KCaVBr6 in C2/c; r²SCAN+U+rVV10; saturation magnetic polarisation J_s 0.079 T
Bi2ZnSe4 in C2/m; r²SCAN+rVV10 shifted to the HSE06 gap; long-wavelength refractive index 3.70; high-frequency relative permittivity 13.7; index of refraction at 589 nm 4.90; Δn (long-wavelength limit) 0.339; Δn at 589 nm 0.782; direct-transition absorption onset at α = 1 × 10⁴ cm⁻¹ 1.67 eV
La2CoNiC in P4/mmm; DFT (r2SCAN); DOS at the Fermi level 0.48 per eV per atom
BaZrAs2 in R3m; r²SCAN+rVV10; absorption cross section per unit volume of a small sphere in water from 400 to 700 nm 13 μm²/μm³; absorption cross section per unit volume of a small sphere in water from 700 to 1350 nm 5.4 μm²/μm³
Ba2MnPaS5 in Cmc21; r²SCAN+rVV10; V/N 26 Å3/atom
NbS2 in R-3m; r²SCAN+rVV10; interband ε_2 at 3 eV 2.4; interband ε_2 at 5 eV 10
CaNiAgGe2 in I-4m2; DFT (r2SCAN); real permittivity ε′ at 633 nm 0.37; ε″(633 nm) 8.7
Y3RuAg in C2/m; DFT (r2SCAN); E_form -0.3 eV per atom
LaPdPt2 in R-3m; DFT (r2SCAN); average Bader volume per La atom 20.1 Å3; average Bader volume per Pd atom 17.2 Å3; average Bader volume per Pt atom 19.9 Å3
PdPtZn in I4mm; DFT (r2SCAN); calculated band gap with SOC 0.00 eV
Ba3ScMo2O9 in Cm; r²SCAN+U; linear pressure coefficient of E_g -11.5 meV/GPa; calculated band-gap deformation potential dE_g/d ln V 1.81 eV; calculated volume deformation potential of the minimum direct band gap 1.70 eV; d(log moment)/d(log volume) 0.47; bulk modulus B 157 GPa
LiMgHgBi in F-43m; DFT (r2SCAN); V/N 23 Å3/atom
Zr4PtZn in I422; DFT (r2SCAN); Fermi-level DOS projected onto Zr 4d orbitals (per eV per Zr atom) 1.02; Fermi-level DOS projected onto Pt 5d orbitals (per eV per Pt atom) 0.17; Fermi-level DOS projected onto Zn 3d orbitals (per eV per Zn atom) 0.024
Ca5LaIn3 in P63/mcm; DFT (r2SCAN); plasma energy ħω_p 1.93 eV; Fermi velocity v_F (rms) 2.16 ×10⁵ m/s; product of electrical resistivity ρ and carrier mean free path λ 32.8 ×10⁻¹⁶ Ω m²; smallest intraband plasma frequency 1.66 eV; highest plasma frequency ω_p in any direction 2.38 eV; product of resistivity and electron mean free path along the most favourable axis 20.8 ×10⁻¹⁶ Ω m²
VW3Mo2 in Cmmm; DFT (r2SCAN); V/N 15 Å3/atom
V4O3F9 in P1; r²SCAN+U; ⟨q_Bader⟩(V) 2.27 e; ⟨q_Bader⟩(O) -0.89 e; ⟨q_Bader⟩(F) -0.71 e
SrFe3Cr9O19 in P63/mmc; hybrid DFT (HSE06); calculated band-gap energy 1.8 eV
Cs2SrU3Se8 in R3m; r²SCAN+rVV10; saturation magnetic polarisation J_s 0.13 T
LiBa4Pu3O12 in C2/m; r²SCAN shifted to the HSE06 gap; long-wavelength refractive index 2.05; high-frequency relative permittivity 4.21; index of refraction at 589 nm 2.11; Δn (long-wavelength limit) 0.053; Δn at 589 nm 0.091; direct-transition absorption onset at α = 1 × 10⁴ cm⁻¹ 3.01 eV
Tutton salt Rb2Ni(SeO4)2·6H2O; r²SCAN+U; bulk/shear modulus ratio 2.75; longitudinal acoustic velocity 3.71 km/s; transverse wave speed c_T 1.84 km/s; v_m 2.06 km/s; Debye temperature T_D 272 K; minimum lattice contribution to the thermal conductivity 0.81 W/(m K)
SrUO2(TeO3)2 in C2/m; hybrid DFT (HSE06); calculated band-gap energy 4.1 eV
Y3RuO6 in R-3; DFT (r2SCAN); width of the fully spin-polarized energy window below the VBM 0.32 eV; opposite-spin conduction band edge above the CBM 1.58 eV
Pd2Zn in P-3m1; DFT (r2SCAN); ⟨q_Bader⟩(Pd) -0.26 e; ⟨q_Bader⟩(Zn) 0.53 e
SrPd2Zn4 in P42/mnm; DFT (r2SCAN); free-carrier plasma energy without interband screening 6.01 eV; minimum Drude plasma frequency over polarization directions 5.35 eV; energy of the lowest plasmon mode 6.64 eV; negative of the ratio of the real to the imaginary part of the permittivity at 633 nm 0.40; solar absorptance of an opaque sample 35 %; visible light transmittance of a 10 nm film 31 %
Nb2MnRh3 in Cmmm; DFT (r2SCAN); compression modulus 209 GPa
CaAu2Bi in Amm2; DFT (r2SCAN); absorption cross section per unit volume of a small sphere in water from 400 to 700 nm 19 μm²/μm³; absorption cross section per unit volume of a small sphere in water from 700 to 1350 nm 5.5 μm²/μm³
La3Ir2Si4 in C2/m; DFT (r2SCAN); free-carrier plasma energy without interband screening 2.88 eV; minimum Drude plasma frequency over polarization directions 2.43 eV; energy of the lowest plasmon mode 14.97 eV; solar absorptance of an opaque sample 49 %; visible light transmittance of a 10 nm film 28 %; hyperbolic spectral bandwidth Δ(ħω) 0.00 eV
TlAmBr3 in Cmcm; r²SCAN+rVV10; effective mass of electrons 0.39 m_0
LiCrP2O7 in C2; r²SCAN+U; conduction-band effective mass at 25° from [101] 1.4 m_0; electron effective mass along b 2.1 m_0
BaTeS3 in Pna21; r²SCAN+rVV10; VB1–VB2 splitting 0.30 eV
K2CaMgH6 in Fm-3m; DFT (r2SCAN); electron density-of-states effective mass 1.2 m_0; conduction band effective density of states N_c at room temperature 3.3e+19 cm⁻³; E_CB2 − E_CB1 1.72 eV; valence-band hole effective mass 8.1 m_0; DOS effective mass m*_DOS (holes) 22 m_0; valence-band effective DOS at room temperature 2.6e+21 cm⁻³
YAu3Zn2 in P63/mmc; DFT (r2SCAN); shear modulus G 30.6 GPa; E 84.1 GPa; Poisson ratio 0.37; theoretical density 12.1 g/cm³; bulk modulus B 109 GPa; universal anisotropy index A^U 0.23